Computed values

Within r²SCAN, monoclinic Ag5Sn (C2/m, #12) is found to have a bulk modulus of 94 GPa.

Within r²SCAN, CaFe5Si3 (Cmcm) is found to have a volume of 15 Å³ per atom.

Within r²SCAN, orthorhombic GdPu2H8 (Immm, #71) is found to have a net magnetic moment of 0.0 μB per atom.

K3InI4 (Cmmm) was studied in r2SCAN+rVV10, where its volume equals 43 Å³ per atom.

Within r2SCAN+rVV10, triclinic C20H16N6O8S2 (P-1, #2) is found to have an electrons per atom (filled shells, N 2p) of 3.2, a band centre from the valence band top (filled shells, N 2p) of -7.02 eV, an electrons per atom (filled shells, S 3p) of 3.8 and a band centre from the valence band top (filled shells, S 3p) of -4.26 eV.

orthorhombic Y2PdPt5 (Pbam, #55) was studied in r²SCAN, where its states at Fermi level with spin-orbit coupling equals 0.66 per eV per atom.

cubic YMgAg2 (Fm-3m, #225) was studied in r²SCAN (remark: metallic, and in good metals electrons carry most of the heat), where its electronic thermal conductivity by Wiedemann Franz at 300 K equals 31 W/(m K), its bulk over shear modulus equals 4.04, its longitudinal sound speed equals 3.83 km/s, its transverse sound speed equals 1.65 km/s, its mean sound speed equals 1.87 km/s, its Debye temperature equals 201 K and its minimum lattice thermal conductivity equals 0.52 W/(m K).

Within r2SCAN+rVV10, Y8SnGe3Te4 (R-3m) is found to have a field gradient Vzz (Ge) of -0.86 ×10²¹ V/m², a field gradient's asymmetry (Ge) of 0.68, a quadrupole coupling size (Ge) of 4.10 MHz and a highest NQR line (Ge) of 0.657 MHz.

Within r2SCAN+rVV10 shifted to the HSE06 gap, tetragonal AgAlBr4 (P-42c, #112) is found to have a refractive index at long wavelengths of 1.81, an electronic permittivity of 3.26, a refractive index at 589 nm of 1.84, a birefringence at long wavelengths of 0.000, a birefringence at 589 nm of 0.001 and a Abbe number of 32.

orthorhombic FrCuO (Cmcm, #63) was studied in r2SCAN+rVV10, where its mean electron effective mass equals 0.60 electron masses.

tetragonal LaMg2SnSi (I4mm, #107) was studied in r²SCAN, where its nearest neighbours (Sn–Si) equals 2.66 Å, its nearest neighbours (Mg–Si) equals 2.73 Å and its nearest neighbours (La–Si) equals 3.41 Å.

BaMg(CO3)2 (R-3c) was studied in r²SCAN, where its electron mass (in the ab plane) equals 1.2 m_e and its electron mass (along c) equals 0.78 m_e.